At the rev-vdW-DF2 level, the transition state for diffusion of B into the ferromagnetic Ni(111) surface (2.1 B atoms/nm², between its most stable site up to 2.15 Å deep and that 2.15 to 4.3 Å deep) shows a vertical offset of B above the highest atoms of the clean substrate of -1.32 Å, a r(B–nearest Ni) of 1.90 Å, a B Bader charge of 0.09 e and a change in the total magnetic moment of the slab of -2.2 μ_B.